First-principles data

Within r²SCAN, a magnesium/AlGaAs2(110) Schottky junction is found to have an interfacial energy γ of -0.15 J/m^2. the oP10-CrB4(001)/hexagonal molybdenum ditelluride (0001) contact was studied in r2SCAN+rVV10 with HSE06 band edges (remark: this method failed a lab check: a barrier's change between two metals on one substrate), where its barrier height ΦBn equals 0.47 eV and its barrier height ΦBp equals 0.74 eV.